1. wurtzite GaN, Be–P defect pair (Be_i–P_N), charge +2, atom: P with 4 Ga at 2.20 to 2.23 Å, part of the defect: r²SCAN ground-state q_Bader(P) -1.05 e